Simulation summary

Sc2Ti2O7 (scandium titanium oxide) (space group C2/m, no. 12), temperature: 300 by hybrid DFT (HSE06) -> κL along c at 300 K (HSE06, phonon BTE) 7.73 W/m·K
lithium arsenide (space group P6_3/mmc, no. 194), temperature: 300 by hybrid DFT (HSE06) -> κL along c at 300 K (HSE06, phonon BTE) 3.30 W/m·K